## Ta at the Σ17 (410)[001] symmetric tilt grain boundary in fcc Cu, substituting for Cu 2.2 Å from the boundary plane, one solute atom per 0.79 nm²
r2SCAN results
remark: this method missed its lab check
E_seg relative to a substitutional site in bulk Cu (negative if bound): -0.23 eV

## antimony at the coincidence-lattice interface of copper (111) with the titanium-terminated (111) face of TiN, most stable interstitial site, one solute atom per 0.66 nm², matched at 4:3 surface cells, rotated by 30°, TiN strained by -2.4% and -2.4%
r2SCAN results
remark: not checked against measurements; an idealized interface, with no sites tried inside the TiN
E_seg relative to a substitutional site in bulk Cu (negative if bound): 0.69 eV